1. Bi2S3 (R-3m), temperature: 300, bands: hse06, carriers: electrons, doping: 19: derived from HSE06 and from r²SCAN's bands fitted to HSE06's (with spin-orbit coupling) computed Eg^SOC 0.67 eV [experiment: Bi2S3 (phase not stated): band gap = 1.3 eV (direct, approximate)]
2. Zn5TeSe4 (I-4m2), temperature: 300, bands: hse06, carriers: holes, doping: 19: derived from HSE06 and from r²SCAN's bands fitted to HSE06's (with spin-orbit coupling) computed Eg^SOC 1.84 eV
3. ZrSe2S (P21/m), temperature: 300, bands: hse06, carriers: electrons, doping: 19: derived from HSE06+D3 and from r²SCAN's bands fitted to HSE06's (with spin-orbit coupling) computed Eg^SOC 1.09 eV
4. Ca2MgTe2I2 (R-3m), temperature: 300, carriers: holes, doping: 19: derived from HSE06+D3 and from r²SCAN's bands with HSE06+D3's correction to the gap (with spin-orbit coupling) computed Eg^SOC 2.81 eV